## ordered InP0.25Sb0.5As0.25 in Pm
PW91 results
remark: doubtful: it includes the strain energy of another functional's geometry
ΔH_mix relative to In4PSb3 (Pmm2) and In4PAs3 (Pmm2): 4.302 meV atom⁻¹